Computed values

According to B3LYP-D4/C-PCM with no outer waters, [Mo(H2O)6]³⁺(aq) (oct., spin mult. 4) has a Mo–O(H2O) bond length of 2.136 angstrom.